DFT results

At the DFT-PBE level, BiCdS2Br (space group C2/m) shows a density ρ of 5.92 g/cm³, an energy relative to competing phases of 19 meV atom⁻¹ and a cohesive energy (E_coh) of 2.73 eV/atom.